Simulation summary

Compound	Functional	Formation energy from the elements [eV per atom]	measured
α-GaF3	BLYP	-2.6	formation enthalpy = -1163 kJ/mol (298 K)